| Compound | System | Method | Remark | Result |
|---|---|---|---|---|
| an isolated pair of neutral Br and Re atoms | lowest electronic state found, relative to the separate atoms | scalar-relativistic Hartree-Fock | not checked against measurements | interatomic potential energy U(r) at r = 0.8 Å 545.5 eV; interatomic potential energy U(r) at r = 0.9 Å 340.0 eV; interatomic potential energy U(r) at r = 1 Å 216.8 eV |
| isolated Co⁰–As⁰ atom pair | zero of energy at infinitely separated atoms, lowest electronic state obtained | scalar-relativistic MP2 | not checked against measurements; far from CCSD(T), as second order isn't enough | interatomic potential energy U(r) at r = 1.3 Å 17.96 eV; interatomic potential energy U(r) at r = 1.4 Å 8.858 eV; interatomic potential energy U(r) at r = 1.5 Å 3.198 eV; interatomic potential energy U(r) at r = 1.6 Å -0.236 eV; interatomic potential energy U(r) at r = 1.8 Å -3.271 eV |
| isolated Ti⁰–Sr⁰ atom pair | zero of energy at infinitely separated atoms, lowest electronic state obtained | scalar-relativistic r2SCAN | not checked against measurements | interatomic potential energy U(r) at r = 0.25 Å 8859.0 eV; interatomic potential energy U(r) at r = 0.3 Å 5834.2 eV; interatomic potential energy U(r) at r = 0.35 Å 4039.1 eV; interatomic potential energy U(r) at r = 0.4 Å 2768.7 eV; interatomic potential energy U(r) at r = 0.45 Å 1962.4 eV; interatomic potential energy U(r) at r = 0.5 Å 1439.6 eV |
| an isolated pair of neutral Te and Re atoms | lowest electronic state found, relative to the separate atoms | scalar-relativistic ωB97M-V | not checked against measurements | interatomic potential energy U(r) at r = 0.9 Å 482.9 eV; interatomic potential energy U(r) at r = 1 Å 308.1 eV |
| isolated Mg⁰–Ar⁰ atom pair | zero of energy at infinitely separated atoms, lowest electronic state obtained | scalar-relativistic r2SCAN | not checked against measurements | interatomic potential energy U(r) at r = 0.125 Å 10895.9 eV; interatomic potential energy U(r) at r = 0.15 Å 7984.0 eV; interatomic potential energy U(r) at r = 0.2 Å 4639.9 eV; interatomic potential energy U(r) at r = 0.25 Å 2917.4 eV; interatomic potential energy U(r) at r = 0.3 Å 1965.7 eV; interatomic potential energy U(r) at r = 0.35 Å 1406.7 eV |
| isolated Sn⁰–Au⁰ atom pair | zero of energy at infinitely separated atoms, lowest electronic state obtained | scalar-relativistic ωB97M-V | not checked against measurements | interatomic potential energy U(r) at r = 0.9 Å 511.2 eV; interatomic potential energy U(r) at r = 1 Å 325.3 eV; interatomic potential energy U(r) at r = 1.1 Å 210.3 eV; interatomic potential energy U(r) at r = 1.2 Å 137.4 eV; interatomic potential energy U(r) at r = 1.3 Å 88.68 eV; interatomic potential energy U(r) at r = 1.4 Å 57.04 eV |
| isolated Ne⁰–Hf⁰ atom pair | zero of energy at infinitely separated atoms, lowest electronic state obtained | scalar-relativistic PBE0 | not checked against measurements | interatomic potential energy U(r) at r = 0.25 Å 6888.1 eV; interatomic potential energy U(r) at r = 0.3 Å 4439.8 eV; interatomic potential energy U(r) at r = 0.35 Å 2940.3 eV; interatomic potential energy U(r) at r = 0.4 Å 2021.4 eV; interatomic potential energy U(r) at r = 0.45 Å 1436.8 eV; interatomic potential energy U(r) at r = 0.5 Å 1044.6 eV |
| isolated Pd⁰–Bi⁰ atom pair | zero of energy at infinitely separated atoms, lowest electronic state obtained | scalar-relativistic LDA | not checked against measurements | interatomic potential energy U(r) at r = 0.9 Å 506.4 eV; interatomic potential energy U(r) at r = 1 Å 320.6 eV; interatomic potential energy U(r) at r = 1.1 Å 207.2 eV |